When the reaction HfCp(NMe2)3 → C11H22HfN3* + H* (by C-H scission; HfCp(NMe2)3 = (cyclopentadienyl)tris(dimethylamido)hafnium) at a full inhibitor layer of butanoic acid (bound by nPrCOOH → C4H7O2* + ½ H2; 6.1 per nm²), less one molecule per cell, on clean Cu(111) surface (surface cell area 1.48 nm²) is calculated with r²SCAN+rVV10 (remark: an unconfirmed saddle; the inhibitors move aside, over an unknown barrier), the reacting C-H distance at the transition state is 1.88 Å, the reacting H-Cu distance at the transition state is 2.02 Å and the reacting C-Cu distance at the transition state is 3.64 Å.

When the reaction HfCp2Me2 → C12H15Hf* + H* (by C-H scission; HfCp2Me2 = bis(cyclopentadienyl)dimethylhafnium) at a full inhibitor layer of (dimethylamino)trimethylsilane (bound by SiMe3(NMe2) → SiC5H14N* + ½ H2; 1.9 per nm²), less one molecule per cell, on clean Ru(0001) surface (surface cell area 1.57 nm²) is calculated with r²SCAN+rVV10 (remark: an unconfirmed saddle; the inhibitors move aside, over an unknown barrier), the reacting C-H distance at the transition state is 1.41 Å, the reacting H-Ru distance at the transition state is 1.69 Å and the reacting C-Ru distance at the transition state is 2.09 Å.

We ran r²SCAN+rVV10 on the reaction Hf(MeCp)2Me2 → C14H19Hf* + H* (by C-H scission; Hf(MeCp)2Me2 = dimethylbis(methylcyclopentadienyl)hafnium) at a full inhibitor layer of acetylacetone (enol) (bound by Hacac → C5H7O2* + ½ H2; 2.7 per nm²) on clean W(110) surface (surface cell area 1.48 nm²) and found that its reacting C-H distance at the transition state is 1.85 Å, its reacting H-W distance at the transition state is 1.91 Å and its reacting C-W distance at the transition state is 3.03 Å.

When the reaction Ru(EtCp)(NC4H4) → C11H12NRu* + H* (by C-H scission, on the surface's metal atoms; Ru(EtCp)(NC4H4) = (ethylcyclopentadienyl)(pyrrolyl)ruthenium) at a full inhibitor layer of bis(dimethylamino)dimethylsilane (bound by SiMe2(NMe2)2 → SiC4H12N* + C2H6N*; 1.1 per nm²), less one molecule per cell, on TiN (100), bare (surface cell area 1.78 nm²) is calculated with r²SCAN+rVV10, the reacting C-H distance at the transition state is 1.52 Å, the reacting H-Ti distance at the transition state is 2.05 Å and the reacting C-Ti distance at the transition state is 2.22 Å.